Computed values

crystal; symmetry; case; functional; mean outward NN displacement Δr around the defect [Å]; maximum displacement of a host atom from its unrelaxed position [Å]
Ge₅Si₂; No. 2; neutral Vac_{Si} defect (next to 3 Ge and 1 Si), 28-atom cell; DFT (PBEsol); -0.483; 1.131
ordered Hf₀.₅Zr₀.₅Se₂; No. 166; neutral Vac_{Zr} defect, 24-atom cell; DFT (r2SCAN); 0.067; 1.535
AlWCN; P3m1; neutral C vacancy, 36-atom cell; DFT (PBE); -0.160; 0.208
WVS₃Se; No. 156; neutral Va_{V} defect, 24-atom cell; PBE+D3(BJ); 0.087; 0.117
K₂BaSi₄; No. 46; neutral Vac_{Ba} defect (16-fold site), 28-atom cell; DFT (PBE); 0.013; 0.985
anatase HfO2; I41/amd; neutral Hf vacancy, 30-atom cell; DFT (r2SCAN); 0.191; 0.273
ScInAlN₃; No. 164; neutral Vac_{Sc} defect, 48-atom cell; DFT (r2SCAN); 0.105; 0.123
LiBiSe₂; No. 166; neutral Se_{Bi} defect, 28-atom cell; DFT (PBE); -0.178; 0.182